Computed values

We ran r2SCAN+rVV10 on LaTh2 (P-3m1) and found that its magnetic moment is 0.00 Bohr magnetons per atom. We ran r2SCAN+rVV10 on K4Ag18Te11 (Fm-3m) and found that its magnetic moment is 0.00 Bohr magnetons per atom. We ran HSE on ScAl(OH)2F4 (Imma) and found that its magnetic moment is 0.00 Bohr magnetons per atom. When V2AsO6 (Pc) is calculated with r2SCAN+U, the magnetic moment is 0.00 Bohr magnetons per atom.